DFT results

Calculations on strontium metaniobate (C2/m) (300 K) with r2SCAN yield a cubic forces at classical thermal displacements percent of harmonic of 15, a four phonon percent of heat carrying phonons scattering of 6 and a tunnelling percent of conductivity of 5. Calculations on holes in the valence band of NASICON-type NTP with HSE06 + spin-orbit coupling yield a Seebeck coefficient at 900 K (doping 1e+18 per cm³) of 716 μV/K, a Seebeck coefficient at 900 K (doping 1e+19 per cm³) of 518 μV/K, a Seebeck coefficient at 900 K (doping 1e+20 per cm³) of 320 μV/K and a Seebeck coefficient at 900 K (doping 1e+21 per cm³) of 130 μV/K. With r2SCAN + spin-orbit coupling, we obtain for free carriers (electrons) in AsBaGaO (P6_3mc) a Seebeck coefficient at 300 K (doping 1e+18 per cm³) of -370 μV/K, a Seebeck coefficient at 300 K (doping 1e+19 per cm³) of -186 μV/K and a Seebeck coefficient at 300 K (doping 1e+20 per cm³) of -40 μV/K. With PBEsol + spin-orbit coupling, we obtain for C4HfZr3 (Pm-3m) a resistivity rise at 300 K of 0.52 % per K, a resistivity at 77 K of 0.91 μΩ cm, a resistivity of 8nm wire along best of three axes at 300 K of 47 μΩ cm, a current weighted mean free path at 300 K of 23 nm, a Drude lifetime at 300 K of 31 fs and an electronic thermal conductivity by Wiedemann Franz at 300 K of 44 W/(m K). With HSE06 + spin-orbit coupling, we obtain for Ag2STe (Cmc2_1) a undoped conductivity over relaxation time (300 K) of 7.1 ×10¹⁸ per Ω m s, a undoped conductivity over relaxation time (600 K) of 9.4 ×10¹⁸ per Ω m s and a undoped conductivity over relaxation time (900 K) of 13 ×10¹⁸ per Ω m s. With r2SCAN+U, we obtain for MnO6Y3 (Cmc2_1) (600 K) a lattice thermal conductivity of 2.1 W/(m K), an isotopically pure lattice thermal conductivity of 2.1 W/(m K), a lattice thermal conductivity in 100 nm grains of 1.8 W/(m K), a lattice thermal diffusivity of 0.71 mm²/s, an isochoric heat capacity of 2.99 MJ/(m³ K) and a heat capacity weighted anharmonic linewidth percent of frequency of 7.1. With r2SCAN, we obtain for Ge2O7Ta2 (Cmc2_1) (remark: has imaginary modes) an electronic permittivity of 5.30, a refractive index of 2.30, a birefringence of 0.059, a reflectance below the gap of 0.156, an electronic polarisability of 20.4 Å³ per formula unit and a highest polar longitudinal frequency of 908 cm-1. With r2SCAN, we obtain for Mg5P4Sr (P-3m1) a rms displacement along one axis at 0 K (Sr) of 0.042 Å, a rms displacement along one axis at 0 K (Mg) of 0.060 Å and a rms displacement along one axis at 0 K (P) of 0.051 Å. Calculations on α-PbO2-type zinc(II) fluoride with r2SCAN yield a mean phonon frequency (Zn) of 189 cm-1 and a mean phonon frequency (F) of 292 cm-1. Calculations on F2NaO2V (P2_1) with HSE06 yield an electronic permittivity of 2.99, a refractive index of 1.73, a birefringence of 0.458, a reflectance below the gap of 0.072 and an electronic polarisability of 7.24 Å³ per formula unit. With r2SCAN+U, we obtain for Y3VO6 (R-3) (remark: without LO-TO splitting) a highest zone-center phonon frequency of 634 cm⁻¹. With HSE06, we obtain for Ba2SrTi2O7 (I4/mmm) an electronic permittivity of 4.60, a refractive index of 2.14, a birefringence of 0.025, a reflectance below the gap of 0.132 and an electronic polarisability of 21.7 Å³ per formula unit.